Calculated properties

r²SCAN run on CaPd2Si2 in I4/mmm, (0 0 1) face, terminated by half a layer of Ca over Si finished: half the trace of the surface stress tensor (tensile positive) = -0.2 N/m
r²SCAN run on Ti2Co3Ga in P-3m1, (11-20) face, terminated by Ti2Co3Ga over Ti2Co3Ga finished: half the trace of the surface stress tensor (tensile positive) = 2.5 N/m